First-principles data

gas-phase ion-pair formation e⁻ + C5Me5H → C10H15⁺ (SMILES [CH2]C1=C(C)C(C)C(C)=C1C) + H⁻ + e⁻, parent molecule: pentamethylcyclopentadiene by CCSD(T)//ωB97X-D3(BJ) (remark: not checked against measurements) → Eth (thermochemical, 0 K) 9.66 eV
gas-phase dissociative electron attachment e⁻ + LaCl2(NEt2) → LaCl2⁻ + NEt2 by ωB97M-V//ωB97X-D3(BJ) (remark: not checked against measurements) → Eth (thermochemical, 0 K) 2.51 eV
gas-phase dissociative ionization e⁻ + CrO2(OiPr)2 → CrO(OiPr)2⁺ + O + 2 e⁻ by ωB97M-V//ωB97X-D3(BJ) (remark: not checked against measurements; the double hybrid and the other functionals disagree) → Eth (thermochemical, 0 K) 12.26 eV
gas-phase ion-pair formation e⁻ + CoCp(chd) → Co(chd)⁺ + Cp⁻ + e⁻, chd: 1,3-cyclohexadiene by B2GP-PLYP-D3(BJ)//ωB97X-D3(BJ) (remark: not checked against measurements) → Eth (thermochemical, 0 K) 9.24 eV
gas-phase dissociative electron attachment e⁻ + Co(CO)(NO)(NCMe) → Co(NO)(NCMe)⁻ + CO, NCMe: acetonitrile by CCSD(T)//ωB97X-D3(BJ) (remark: not checked against measurements; some of this molecule's thresholds have a large triples correction) → Eth (thermochemical, 0 K) 0.35 eV
gas-phase LaCl₂⁺ production via e⁻ + LaCl₂(NiPr₂) → LaCl₂⁺ + NiPr₂ + 2e⁻ by r2SCAN-D4//ωB97X-D3(BJ) (remark: not checked against measurements) → Eth (thermochemical, 0 K) 9.46 eV
the gas-phase dissociative ionization e⁻ + AsMe2(SiMe3) → AsMe2⁺ + SiMe3 + 2 e⁻ by PBE0-D3(BJ)//ωB97X-D3(BJ) (remark: not checked against measurements) → Eth (thermochemical, 0 K) 10.63 eV
gas-phase dissociative ionization e⁻ + Al(NMe2) → Al + NMe2⁺ (rearranged) + 2 e⁻ by ωB97M-V//ωB97X-D3(BJ) (remark: not checked against measurements) → Eth (thermochemical, 0 K) 9.56 eV
the gas-phase dissociative electron attachment e⁻ + AcOtBu → OtBu + CH3CO⁻, parent molecule: tert-butyl acetate by CCSD(T)//ωB97X-D3(BJ) (remark: not checked against measurements) → Eth (thermochemical, 0 K) 3.81 eV
gas-phase ion-pair formation e⁻ + RhCp(vtms) → Rh(vtms)⁺ (rearranged) + Cp⁻ + e⁻, vtms: vinyltrimethylsilane by PBE0-D3(BJ)//ωB97X-D3(BJ) (remark: not checked against measurements) → Eth (thermochemical, 0 K) 8.04 eV
the gas-phase dissociative ionization e⁻ + MnCp(CO)2(N2) → Mn(CO)2(N2)⁺ + Cp + 2 e⁻ by PBE0-D3(BJ)//ωB97X-D3(BJ) → Eth (thermochemical, 0 K) 10.46 eV
the gas-phase ion-pair formation e⁻ + WHCl5 → WHCl4⁺ + Cl⁻ + e⁻ by CCSD(T)//ωB97X-D3(BJ) (remark: not checked against measurements) → Eth (thermochemical, 0 K) 6.80 eV